DFT results

Task: estimate the DFT-HSE06 result for lanthanum at the molybdenum position in 3R-MoS₂ (μ_i = μ_i(pure element) for every species) (remark: a lower state may be missing; a hybrid suits this metal reservoir poorly; not checked against measurements).
Answer: formation energy in the 0 charge state with the Fermi level at the valence band maximum 2.71 eV and formation energy in the -1 charge state with the Fermi level at the valence band maximum 2.82 eV

Q: What does r2SCAN with HSE06 band edges + a polaron self-interaction correction give for tantalum at the silicon position in 4H-SiC in P6₃mc (Wyckoff 2a site with 4 C neighbours, mean distance 1.88 Å, under the most favourable growth conditions, Δμ_Ta = -1.35 eV and Δμ_Si = -0.59 eV relative to the elemental phases) (remark: not checked against measurements)?
A: The formation energy in the 0 charge state with the Fermi level at the valence band maximum is 3.81 eV.

Q: What does DFT-HSE06 give for nickel at the yttrium position in YAl₃N₄ in Cm (ordered alloy, chemical potentials referenced to the elemental phases) (remark: a hybrid suits this metal reservoir poorly; not checked against measurements)?
A: The formation energy in the -1 charge state with the Fermi level at the valence band maximum is 4.81 eV.

Q: What does r2SCAN with HSE06 band edges + a polaron self-interaction correction give for lanthanum at the aluminum position in rhombohedral AlF₃ (under the most favourable growth conditions for the dopant, Δμ_La = -2.52 eV and Δμ_Al = 0 eV relative to the elemental phases) (remark: not converged with the cell's size; not checked against measurements)?
A: The formation energy in the +1 charge state with the Fermi level at the valence band maximum is 0.88 eV.

Q: What does r2SCAN with HSE06 band edges give for ruthenium in an interstitial position in Si₂ON₂ in Cmc2₁ (optimal growth conditions for doping, Ru at 0 eV on a chemical-potential scale where the pure element is 0) (remark: a lower state may be missing; an unsure finite-size correction; not checked against measurements)?
A: The formation energy in the +3 charge state with the Fermi level at the valence band maximum is 0.59 eV, the formation energy in the +2 charge state with the Fermi level at the valence band maximum is 0.50 eV, the formation energy in the -3 charge state with the Fermi level at the valence band maximum is 20.42 eV and the formation energy in the -4 charge state with the Fermi level at the valence band maximum is 27.55 eV.

Q: What does r2SCAN with HSE06 band edges give for P on Cu's site in Cu2O in Pn-3m (in the growth that favours it most, with chemical potentials relative to the elements of -4.59 eV for P and 0 eV for Cu) (remark: not checked against measurements)?
A: The formation energy in the +2 charge state with the Fermi level at the valence band maximum is 4.34 eV, the formation energy in the +1 charge state with the Fermi level at the valence band maximum is 4.70 eV, the formation energy in the 0 charge state with the Fermi level at the valence band maximum is 6.14 eV, the formation energy in the -1 charge state with the Fermi level at the valence band maximum is 6.46 eV, the formation energy in the -2 charge state with the Fermi level at the valence band maximum is 8.20 eV and the defect formation energy with E_F halfway between the VBM and CBM is 5.44 eV.

Task: estimate the r2SCAN with HSE06 band edges result for phosphorus at the oxygen position in m-ZrO₂ (Wyckoff position 4e, coordinated by 3 Zr and 1 O at 2.21 Å on average, chemical potentials chosen to minimize the formation energy, μ_P = -0.14 eV and μ_O = -4.13 eV referenced to the elements) (remark: an unsure finite-size correction; not checked against measurements).
Answer: formation energy in the +5 charge state with the Fermi level at the valence band maximum -10.41 eV and formation energy in the +4 charge state with the Fermi level at the valence band maximum -7.28 eV

Task: estimate the DFT-HSE06 result for molybdenum in an interstitial position in HfSiO₄ in I4₁/amd (μ_i = μ_i(pure element) for every species) (remark: a lower state may be missing; a hybrid suits this metal reservoir poorly; not checked against measurements).
Answer: formation energy in the 0 charge state with the Fermi level at the valence band maximum 7.74 eV, formation energy in the -2 charge state with the Fermi level at the valence band maximum 19.14 eV and formation energy in the -4 charge state with the Fermi level at the valence band maximum 31.86 eV

Q: What does r2SCAN with HSE06 band edges + a polaron self-interaction correction give for Be on Al's site in ScAl7N8 in Cm (an ordered alloy, on the 2a site with 4 N neighbours at a mean 1.91 Å, in the growth that favours it most, with chemical potentials relative to the elements of -1.33 eV for Be and -2.23 eV for Al) (remark: the host itself is unstable; the chemical potentials are unsure; not checked against measurements)?
A: The formation energy in the 0 charge state with the Fermi level at the valence band maximum is 2.21 eV.

Task: estimate the r2SCAN with HSE06 band edges result for a substitutional hafnium dopant in diamond cubic Si (under the most favourable growth conditions for the dopant, Δμ_Hf = -1.72 eV and Δμ_Si = 0 eV relative to the elemental phases) (remark: not checked against measurements).
Answer: formation energy in the +2 charge state with the Fermi level at the valence band maximum 3.73 eV, formation energy in the 0 charge state with the Fermi level at the valence band maximum 4.02 eV, formation energy in the -1 charge state with the Fermi level at the valence band maximum 5.84 eV and defect formation energy with E_F halfway between the VBM and CBM 4.02 eV

Q: What does r2SCAN+rVV10 with HSE06 band edges give for hydrogen in an interstitial position in zinc-blende GaSb (optimal growth conditions for doping, H at -0.71 eV on a chemical-potential scale where the pure element is 0) (remark: an unsure finite-size correction; not checked against measurements)?
A: The formation energy in the +1 charge state with the Fermi level at the valence band maximum is 1.69 eV, the formation energy in the 0 charge state with the Fermi level at the valence band maximum is 2.43 eV, the formation energy in the -1 charge state with the Fermi level at the valence band maximum is 2.53 eV and the defect formation energy with E_F halfway between the VBM and CBM is 2.09 eV.

Q: What does r2SCAN with HSE06 band edges give for C on N's site in BN in F-43m (in the growth that favours it most, with chemical potentials relative to the elements of 0 eV for C and -2.47 eV for N) (remark: not checked against measurements)?
A: The formation energy in the -1 charge state with the Fermi level at the valence band maximum is 3.64 eV and the defect formation energy with E_F halfway between the VBM and CBM is 0.74 eV.

Task: estimate the r2SCAN+rVV10 with HSE06 band edges result for bismuth at the sulfur position in 2H-WS₂ in P6₃/mmc (under the most favourable growth conditions for the dopant, Δμ_Bi = 0 eV and Δμ_S = -1.37 eV relative to the elemental phases) (remark: not converged with the cell's size; not checked against measurements).
Answer: formation energy in the 0 charge state with the Fermi level at the valence band maximum 1.86 eV, formation energy in the -1 charge state with the Fermi level at the valence band maximum 2.17 eV and defect formation energy with E_F halfway between the VBM and CBM 1.38 eV

Q: What does r2SCAN with HSE06 band edges give for interstitial P in beta-Ga2O3 in C2/m (in the growth that favours it most, with chemical potentials relative to the elements of -0.64 eV for P) (remark: a lower state may be missing; not checked against measurements)?
A: The formation energy in the +2 charge state with the Fermi level at the valence band maximum is -0.39 eV, the formation energy in the +1 charge state with the Fermi level at the valence band maximum is 1.85 eV, the formation energy in the 0 charge state with the Fermi level at the valence band maximum is 5.74 eV and the formation energy in the -1 charge state with the Fermi level at the valence band maximum is 8.40 eV.

Q: What does r2SCAN with HSE06 band edges + a polaron self-interaction correction give for germanium at the zirconium position in HfZrO₄ in Cmmm (under the most favourable growth conditions for the dopant, Δμ_Ge = -3.38 eV and Δμ_Zr = -9.04 eV relative to the elemental phases) (remark: the host itself is unstable; the chemical potentials are unsure; not checked against measurements)?
A: The formation energy in the +1 charge state with the Fermi level at the valence band maximum is 0.08 eV.

Task: estimate the r2SCAN with HSE06 band edges result for molybdenum at the tantalum position in LiNbO3-type LiTaO₃ (under the most favourable growth conditions for the dopant, Δμ_Mo = -1.93 eV and Δμ_Ta = -5.36 eV relative to the elemental phases) (remark: a lower state may be missing; not checked against measurements).
Answer: formation energy in the -3 charge state with the Fermi level at the valence band maximum 15.14 eV

Q: What does r2SCAN with HSE06 band edges give for zinc in an interstitial position in Si₂CN₄ in Aea2 (μ_Zn = -0.88 eV referenced to elemental Zn) (remark: a lower state may be missing; the host itself is unstable; the chemical potentials are unsure; not checked against measurements)?
A: The formation energy in the +2 charge state with the Fermi level at the valence band maximum is -1.86 eV, the formation energy in the +1 charge state with the Fermi level at the valence band maximum is 0.97 eV, the formation energy in the 0 charge state with the Fermi level at the valence band maximum is 3.44 eV and the defect formation energy with E_F halfway between the VBM and CBM is 3.44 eV.

Task: estimate the r2SCAN+rVV10 with HSE06 band edges + a polaron self-interaction correction result for germanium at the tellurium position in ZnTe in F4̄3m (under the most favourable growth conditions for the dopant, Δμ_Ge = 0 eV and Δμ_Te = -1.07 eV relative to the elemental phases) (remark: not checked against measurements).
Answer: formation energy in the -1 charge state with the Fermi level at the valence band maximum 2.74 eV and defect formation energy with E_F halfway between the VBM and CBM 1.58 eV

Q: What does r2SCAN with HSE06 band edges + a polaron self-interaction correction give for cadmium at the indium position in InAl₇N₈ in Cm (ordered alloy, μ(Cd) = 0 eV, μ(In) = 0 eV, with μ = 0 for each pure element) (remark: not checked against measurements)?
A: The formation energy in the 0 charge state with the Fermi level at the valence band maximum is 2.77 eV.

Q: What does r2SCAN with HSE06 band edges + a hydrogenic model with r2SCAN's band mass give for niobium at the titanium position in tetragonal perovskite PbTiO₃ (under the most favourable growth conditions for the dopant, Δμ_Nb = -3.69 eV and Δμ_Ti = -4.66 eV relative to the elemental phases) (remark: not checked against measurements)?
A: The formation energy in the 0 charge state with the Fermi level at the valence band maximum is 1.24 eV.

Task: estimate the r2SCAN+rVV10 with HSE06 band edges result for arsenic at the cadmium position in greenockite (CdS) (under the most favourable growth conditions for the dopant, Δμ_As = 0 eV and Δμ_Cd = -1.25 eV relative to the elemental phases) (remark: an unsure finite-size correction; not checked against measurements).
Answer: formation energy in the +3 charge state with the Fermi level at the valence band maximum -0.32 eV

Q: What does r2SCAN with HSE06 band edges + a polaron self-interaction correction give for calcium at the hafnium position in monoclinic HfO₂ (under the most favourable growth conditions for the dopant, Δμ_Ca = -5.74 eV and Δμ_Hf = -9.21 eV relative to the elemental phases) (remark: not checked against measurements)?
A: The formation energy in the -1 charge state with the Fermi level at the valence band maximum is 4.49 eV.

Task: estimate the r2SCAN with HSE06 band edges + a hydrogenic model with r2SCAN's band mass result for Br on O's site in rutile SnO2 in P42/mnm (in the growth that favours it most, with chemical potentials relative to the elements of -1.25 eV for Br and -2.81 eV for O) (remark: not converged with the cell's size; not checked against measurements).
Answer: formation energy in the 0 charge state with the Fermi level at the valence band maximum 4.07 eV

Q: What does r2SCAN with HSE06 band edges give for germanium at the zinc position in ZnInGaO₄ in R3m (under the most favourable growth conditions for the dopant, Δμ_Ge = 0 eV and Δμ_Zn = -0.42 eV relative to the elemental phases) (remark: not checked against measurements)?
A: The formation energy in the +2 charge state with the Fermi level at the valence band maximum is -5.39 eV and the defect formation energy with E_F halfway between the VBM and CBM is -2.36 eV.